Simulation summary

## isolated slab with 6 metal-atom layers built from bulk ferroelectric Pca21 ZrO2 in the (001) orientation, polar axis: c, biaxial strain: -3%, adsorbates per 25 Å² cell: 1 OH⁻ (positive face) + 1 H⁺ (negative face)
HSE06 on r2SCAN+rVV10 geometries results
remark: not checked against measurements; rough, as the bare film leaves this phase
ΔE per surface charge pair added by H2O uptake, vs. the bare slab (negative if favorable): -0.089 eV

## isolated slab with 8 metal-atom layers built from bulk ferroelectric Pca21 Hf0.5Zr0.5O2 in the (011) orientation, polarization along the c axis, alternating Hf/Zr layers, NH2⁻ added to the positive side and H⁺ to the negative side, 1 of each per 37 Å² surface cell
one-shot HSE06 on r2SCAN+rVV10 orbitals and geometries results
remark: not checked against measurements; rough, as the bare film leaves this phase
ΔE per surface charge pair added by NH3 uptake, vs. the bare slab (negative if favorable): -0.150 eV

## isolated slab with 6 metal-atom layers built from bulk ferroelectric Pca21 HfO2 in the (001) orientation, polar axis: c, biaxial strain: -1.5%, adsorbates per 25 Å² cell: 1 OH⁻ (positive face) + 1 H⁺ (negative face)
one-shot HSE06 on r2SCAN+rVV10 orbitals and geometries results
remark: not checked against measurements; rough, as the bare film leaves this phase
ΔE per surface charge pair added by H2O uptake, vs. the bare slab (negative if favorable): -0.170 eV